DFT results

Calculations on Co3Zn in P-6m2 with r2SCAN yield a mean density of states in a window of roughly ±0.4 eV centred on EF of 0.731 states/eV per atom, a DOS spin polarization near EF of -61.63 % and a largest atomic spin magnetic moment of 1.937 Bohr magnetons.
With AM05, we obtain for Rb5CuSb2 in R-3m a directionally averaged hole effective mass (harmonic mean) of 1.119 m_e.
Calculations on SrZn2In in R3m with r2SCAN yield a cell volume per atom of 25.1 Å³ per atom.
With r²SCAN+rVV10, we obtain for a (001) slab of TiCoP in Pnma (film thickness 13.5 Å) a surface energy γ of 3.13 J/m^2.